Simulation summary

formula	system	method	remark	stable charge with the Fermi level at the VBM of amorphous La2O3 [e]	stable charge with the Fermi level at the CBM of amorphous La2O3 [e]
O vacancy with added S near the amorphous La$_{2}$O$_{3}$/amorphous SiO$_{2}$ interface	distance from interface 1 into the amorphous La$_{2}$O$_{3}$: 1.8 Å	r2SCAN meta-GGA	one site in one model; shallow levels aren't counted; the passivant doesn't stay bonded at the defect; the defect moves or rebonds away from this site; includes a wider rearrangement of the stack; a more oxidized form may be more stable; its depth differs with its charge	6	0.00